crystal, space group, system, theory, remark, result, expt.
Ti5In, Amm2, -, MACE-MPA-0 (machine-learned potential), -, lowest optical-branch frequency at the BZ center (negative for an imaginary mode) 56.13 1/cm, -
Co5WSi4, P4/mmm, -, r²SCAN, -, N(E) within ~0.4 eV of EF 0.305 states/eV per atom; degree of spin polarisation around EF 28.97 %; largest atomic spin magnetic moment 0.914 μ_B, -
Hf2CoN2(001) surface, I4/mmm, 17.4 Å thin film, r²SCAN, -, N(E) within ~0.2 eV of EF 0.356 states/eV per atom, -
Ag2In3, C2/m, -, r²SCAN, -, formation energy 0.00 eV/atom, -
MgYRh4Sb2(11-20) surface, R-3m, 11.1 Å thin film, HSEsol, -, calculated band-gap energy 0.00 eV, -
Sc6Rh5Ge(001) surface, Immm, 13.7 Å thin film, HSE03, doubtful: it includes the strain energy of another functional's geometry, surface energy σ 1.60 J m⁻², -
Hf2Fe2IrRhIn2, P-4m2, -, r²SCAN, -, a 4.475 Å; c-axis length 6.333 Å; calculated density 13.01 g cm⁻³; mean distance to the closest neighbouring atom 2.733 Å; average distance from In to its 8 nearest neighbors 2.741 Å, -
inverse perovskite Sr3GeO(100) surface, Pnma, 10.6 Å thin film, HISS+SOC, -, electron affinity (EA) 1.62 eV, -
Sc6Ag5Bi, Immm, -, r²SCAN, -, N(E) within ~0.4 eV of EF 0.885 states/eV per atom, -
ZrPtZn, P-62m, -, LDA, -, average volume per atom 16.5 Å³ per atom, -
β-cristobalite SiO2, I-42d, "substitutional Bi impurity at the Si site, with 12.5% bismuth", B1WC, -, calculated widest DOS gap near the Fermi level EF 4.047 eV; calculated HOMO-LUMO energy gap ΔEHL 1.614 eV; net spin magnetisation per cell 1 μ_B; largest atomic spin magnetic moment 0.162 μ_B, undoped SiO2 (phase not stated): band gap = 8.8 eV
BaCaCdSb2, Cmc21, "(100) surface, 7.1 Å film", WC, -, electron affinity (EA) 3.07 eV, -
W2SnTe2S2Se2, P1, -, r2SCAN+rVV10, -, N(E) within ~0.4 eV of EF 0.279 states/eV per atom, -
LaPt2B2C, I4/mmm, "substitutional Ge impurity at the C site, 1 out of 5", r2SCAN+SOC, -, N(E) within ~0.4 eV of EF 0.353 states/eV per atom, -
ordered Ag2Al0.5Ga0.5, P321, -, r2SCAN+rVV10, -, N(E) within ~0.4 eV of EF 0.273 states/eV per atom; energy relative to the composition-weighted average of Ag2Al and Ag2Ga in their P-62m forms 1.012 meV per atom, -
RuNi2Cu, P-6m2, "neutral Ni vacancy, 36-atom cell, from the pure elements", r2SCAN+rVV10, -, formation energy E_f 1.68 eV, -
BaAu2, I41/amd, "(100) surface, 8.9 Å film", HSE, -, N(E) within ~0.2 eV of EF 0.382 states/eV per atom, -
Sb4Te3, C2/m, "substitutional Pb impurity at the Sb site (site 4 of 4), 1 out of 24", rVV10, -, substitutional energy -0.41 eV, -
Pt5Cu2Ga, Pbam, -, GGA-PBEsol, -, lowest optical-branch frequency at the BZ center (negative for an imaginary mode) 42.71 1/cm, -
Ba3Fe2AlO9, P-3m1, "substitutional Ca impurity at the Ba site (site 2 of 2), 1 out of 9", GGA-PBEsol, "doubtful: the cells may differ in a second way, such as a distortion that only some of them made, so their differences needn't come from the stated change", substitutional energy -0.11 eV, -
CaCu3Ge4O12, Im-3, -, r²SCAN, -, average volume per atom 9.4 Å³ per atom, -
PdTa2S4Te2, C2/m, -, r2SCAN+D3(BJ), -, average distance from Te to its 3 nearest neighbors 2.758 Å, -
EuPd3, Pm-3m, -, r²SCAN, -, net spin moment 1.63 μB per atom, -
Mn2Fe3Co2, -, "(110) film, about 11 Å thick (on the ordered crystal's own axes), with Pd for the outermost Co", GGA-PBEsol, -, net spin moment 1.70 μB per atom, -